Computed values

With HSE06, we obtain for a Ge atom (bonded to 2 O at 1.83 to 1.85 Å and 1 Ge at 2.64 Å; 0.0 Å from the defect's centre; 1.5 Å into the amorphous GeO2 from the interface) at a Ge dangling bond (backed by two O and one Ge) (charge -1; 1.5 Å into the amorphous GeO2 from the interface) in a stack of GeO<sub>2</sub> film on the Ge(001) substrate in model 2 (remark: one small model of the interface) a ground-state intrinsic atomic orbital (IAO) charge on the germanium atom of 0.65 e.